Crystal  Symmetry  System  Theory  Remark  Result
H-loss step SiH2Cl* → SiHCl* + H* on the ScSi(010) slab (Sc/Si-terminated, bulk cell edges c < a < b)  -  -  harmonic transition-state theory on r2SCAN+rVV10//rev-vdW-DF2  the same calculation in rev-vdW-DF2 missed its lab check on barriers; the barrier may be far too high, as the top wasn't joined to the reactant; no saddle, as the path falls straight to the products  log10(k_f/s⁻¹) at 200 °C 8.0; log10(k_f/s⁻¹) at 300 °C 8.8; log10(k_f/s⁻¹) at 400 °C 9.3
β-Si3N4  -  Pd dopant on a Si site, charge +1, spin 1/2, about Cs symmetry, nucleus: N with 2 Si at 1.75 Å and 1 Pd at 1.83 Å, 1.83 Å from the atom with the most spin  DD-PBE0 on HSE06 geometries  -  isotropic hyperfine parameter A_iso of ¹⁴N 9.57 MHz; ¹⁴N dipolar HFCC A_dip (A∥ = A_iso + 2A_dip) 11.9 MHz; ¹⁴N quadrupole coupling constant e²qQ/h -1.70 MHz; Voronoi spin population of the atom 0.029 electrons
Si(100)-(2×1), with one Br on each dimer atom  -  one impact of a neutral 25 eV F atom, incident along the normal, on a line that passes 0.93 Å from Br 2.1 Å above the top and 0.70 Å from Si at the top, slab at 0 K  PBEsol on r2SCAN geometries  not checked against measurements; a longer run might end differently; one trajectory, not a mean  permanent energy change from the F impact (relaxed slab with the F and any ejected species at rest, vs. untouched slab and free projectile) -3.55 eV
wurtzite GaN  -  Be dopant on a Ga site paired with a Mn dopant on a Ga site, charge +1, spin 1, about Cs symmetry, nucleus: Ga with 4 N at 1.92 to 2.02 Å, 3.16 Å from the atom with the most spin, mean of 2 alike  DD-PBE0 on HSE06 geometries  -  nuclear quadrupole coupling constant (NQCC) of gallium-69 26.2 MHz; Voronoi spin population of the atom 0.010 electrons
amorphous In-Zn oxide (In:Zn = 1:5)  -  Zn atom (neighbours O at 1.93, 1.94 and 2.02 Å; H at 1.69 Å; nearest metal Zn at 2.70 Å; 1.69 Å from the defect) at an O vacancy holding one H (charge +1; as H on metal; the missing O was bonded to 1 In and 3 Zn; nearest metals Zn at 2.0 Å, Zn at 2.2 Å, In at 2.6 Å, Zn at 2.7 Å and Zn at 3.2 Å)  DFT (r2SCAN)  not checked against measurements; a learned potential made the glass; without the cell's charged background, about 0.2 eV higher per unit of positive charge; with the core hole its sign may differ  initial-state Zn 1s core-level binding energy shift relative to the Zn average in the defect-free film 0.47 eV; Zn 1s BE shift (initial state only, same atom, defective minus pristine) 0.59 eV
(101) surface of α-cristobalite SiO2 with 4.9 Q³ silanols/nm²  -  band of the Hf-O stretch of O bonded to B and Hf (one mode per cell) at the reacting site after the step B-O-H* + HfCl4 → B-O-HfCl3* + HCl (earlier: BCl3 binds at O-H and loses Cl as HCl, then H2O replaces the grafted group's Cl with OH, releasing HCl (twice)), cell covering 1.6 square nanometres  r2SCAN+rVV10  not checked against measurements; the product may have lower forms; less sure, as it couples to atoms that were held  infrared intensity per cell for polarization perpendicular to the surface 77 km/mol
cubic Cu  Fm-3m  [011]-oriented step edge on the (100) face, not reconstructed, height of one monolayer  RPBE on rescaled PBEsol geometries  not checked against measurements; fitted to a few narrow terraces  step-step repulsion strength A (energy per length A/w² at step spacing w) 111 meV Å
migration of the complex of substitutional S and a vacancy on Ru sites along the Σ3 (111) symmetric tilt grain boundary about [1-10] in CsCl-structured RuAl  -  -  DFT (r2SCAN)  not checked against measurements; the defect's lowest form includes an antisite, and might come apart; a path might leave an antisite behind  migration barrier along the easiest direction, referenced to bulk 0.27 eV; migration barrier in the easiest direction minus the bulk's, plus the segregation energy -1.17 eV
In atom at the [1-100]-axis symmetric tilt grain boundary on the (11-21) plane of hcp Ru  -  one impurity atom per 0.84 nm²  DFT (r2SCAN)  only its sign was checked against measurements; the host has moments that may be an artifact  Rice-Wang change in work of separation per solute atom, solute at its most stable site on either fracture surface (negative if embrittling) -2.44 eV; work of separation with solute minus that without, per area (solute at the most stable site of either fracture surface) -0.47 J m-2
(0001)-oriented α-Al2O3 with a hydroxylated surface (15.3 bridging OH sites/nm²)  -  band of the symmetric C-H stretch of CH3 bonded to N (2 modes per cell) at the reacting site before the step O-H* + O-SiMe2(NMe2)* → (O)2SiMe2* + HNMe2 (earlier: SiMe2(NMe2)2 binds at O-H and loses NMe2 as HNMe2), cell covering 1.4 square nanometres  DFT (PBEsol)  not checked against measurements  infrared intensity per cell for polarization perpendicular to the surface 420 km/mol
amorphous mixed oxide of indium, gallium and zinc in the atomic proportions 1:4:1  -  O atom (bonded to 3 Ga at 1.82 to 1.94 Å), non-defective cell, melt-quench realization 5  HSE06 on r2SCAN geometries  such values missed their lab check; a learned potential made the glass  ¹⁷O quadrupole coupling constant (C_Q) 6.92 MHz
parallel bilayer of GaSe-type AlSe on SnS2 midway between AbC AbbA and AbC BccB stacking  -  sites labeled bottom to top, uppercase for anions and lowercase for cations, strained to the same lattice parameter  r2SCAN+rVV10  not checked against measurements  energy relative to AbC AbbA stacking 13.65 meV per unit cell; spacing of the atomic planes bounding the van der Waals gap 3.323 angstrom; electrostatic potential of the top vacuum region relative to the bottom one 73.5 mV